DFT-r2SCAN run on NbVInC (space group P63mc) finished: rigidity modulus = 106 GPa, Young's modulus = 260 GPa
r2SCAN+rVV10 run on CaAl2P2 (space group P63/mmc) finished: rigidity modulus = 52 GPa, Young's modulus = 127 GPa
r2SCAN+rVV10 run on GdFeO3-type bismuth manganite finished: rigidity modulus = 57 GPa, Young's modulus = 154 GPa
DFT-r2SCAN run on TiTa4W3 (space group R3m) finished: rigidity modulus = 75 GPa, Young's modulus = 204 GPa
DFT-r2SCAN run on La4CoSn (space group C2/m) finished: rigidity modulus = 16 GPa, Young's modulus = 41 GPa
DFT-r2SCAN run on MgZn2-type TmRu2 finished: rigidity modulus = 45 GPa, Young's modulus = 125 GPa
r2SCAN+rVV10 run on bismuth telluroiodide (space group P3m1) finished: rigidity modulus = 12 GPa, Young's modulus = 30 GPa
DFT-r2SCAN run on Hf2Cr2C3 (space group C2/m) finished: rigidity modulus = 144.5 GPa, Young's modulus = 346 GPa